Simulation summary

| Crystal | Space group | Method | B0 [GPa] |
|---|---|---|---|
| As1 C2 S1 V4 | P6̄m2 | r2SCAN | 213 |